DFT results

RPBE predicts that a free-standing 2D crystal of Se4TiZr (+2% biaxial strain in its plane) (remark: doubtful) has an energy relative to the unstrained structure of 6.876 meV per atom.

DFT-PBEsol predicts that BaPbZr2O6 (space group Pmm2) (-2% biaxial strain in the (001) plane) has an energy relative to the unstrained structure of 10.10 meV per atom and an average in-plane stress (tensile positive) of -5.219 GPa.

Stillinger-Weber (force field) predicts that CdHgSTe (space group P3m1) (+0.5% uniaxial strain along [0001]) has an energy relative to the unstrained structure of 0.145 meV per atom and a stress along the uniaxial loading direction (positive for tension) of 0.329 GPa.

SevenNet-0 (machine-learned potential) gives manganese selenogallate (MnGa2Se4) (space group I-42m) (-2.4% biaxial strain in the (001) plane) an energy relative to the unstrained structure of 5.579 meV per atom and an average in-plane stress (tensile positive) of -1.496 GPa.

rigid-ion Morse (force field) gives tausonite (strontium titanium trioxide) (+2.4% uniaxial strain along [111], other dimensions held) an energy relative to the unstrained structure of 7.013 meV per atom and a stress along the uniaxial loading direction (positive for tension) of 7.600 GPa.

EAM (force field) gives FeNi5 (space group P-3m1) (-2.4% uniaxial strain along [0001]) an energy relative to the unstrained structure of 5.972 meV per atom and a stress along the uniaxial loading direction (positive for tension) of -7.289 GPa.

DFT-PBEsol gives Al4PAs3 (space group P-43m) (-1% uniaxial strain along [001]) an energy relative to the unstrained structure of 0.522 meV per atom and a stress along the uniaxial loading direction (positive for tension) of -0.721 GPa.

CHGNet 0.3.0 (machine-learned potential) predicts that FeNi3 (space group I4/mmm) (+2.4% biaxial strain in the (001) plane, other dimensions held) has an energy relative to the unstrained structure of 10.44 meV per atom and an average in-plane stress (tensile positive) of 6.390 GPa.

PBEsol+D3(BJ) predicts that GeO4Sn (space group Cmmm) (-2% biaxial strain in the (001) plane) has an energy relative to the unstrained structure of 8.836 meV per atom and an average in-plane stress (tensile positive) of -6.687 GPa.

PET-OMat-S (machine-learned potential) gives rock-salt NaCl (space group Fm-3m) (+3% uniaxial strain along [111], other dimensions held) an energy relative to the unstrained structure of 2.476 meV per atom and a stress along the uniaxial loading direction (positive for tension) of 1.112 GPa.

PET-OMat-S (machine-learned potential) predicts that O6Sr2TiV (space group P4/mmm) (+0.75% shear strain between [100] and [001]) has an energy relative to the unstrained structure of 0.217 meV per atom and a tangential stress of 0.760 GPa.

rigid-ion Morse (force field) predicts that GeMg2O6Ti (space group R3) (+0.5% uniaxial strain along [0001]) has an energy relative to the unstrained structure of 0.202 meV per atom and a stress along the uniaxial loading direction (positive for tension) of 1.267 GPa.